{"compound": "OH-terminated α-cristobalite SiO2(101) with 4.9 single Si-OH groups per nm²", "system": "loss peak (mostly the O-H stretch of OH bonded to Hf; the lower in wavenumber of 2 such) in the infrared difference spectrum (after less before, reacting groups only, field normal to the surface, 20 cm-1 line width) of the step Hf-O-H* + AlMe3 → Hf-O-AlMe2* + CH4 (earlier: HfCl4 binds at O-H and loses Cl as HCl, then H2O replaces the grafted group's Cl with OH, releasing HCl (three times)), cell area 1.6 nm²", "method": "r²SCAN+rVV10", "remark": "not checked against measurements; the product may have lower forms", "infrared intensity lost (per cell, as that of one line of the same height) [km/mol]": 19}